Computed values

DFT (r2SCAN) gives monoclinic Ga2Ti2O7 (C2/c, No. 15) a theoretical density of 4.24 g/cm3, a formation energy with respect to competing phases of 72 meV atom⁻¹ and a cohesion energy of 5.87 eV per atom.
DFT (r2SCAN) predicts that CoIrIn6 (Cmmm) has a theoretical density of 9.07 g/cm3, a formation energy with respect to competing phases of 7 meV atom⁻¹, a cohesion energy of 3.42 eV per atom and a DOS at the Fermi level of 0.25 per eV per atom.
DFT (r2SCAN) gives Ni2RhO6 (P42/mnm) a theoretical density of 6.26 g/cm3, a formation energy with respect to competing phases of 67 meV atom⁻¹, a cohesion energy of 4.38 eV per atom and a DOS at the Fermi level of 0.23 per eV per atom.
r2SCAN+rVV10 gives tetragonal Zn3BeSe4 (P-4m2, No. 115) a theoretical density of 5.14 g/cm3, a formation energy with respect to competing phases of 20 meV atom⁻¹ and a cohesion energy of 3.30 eV per atom.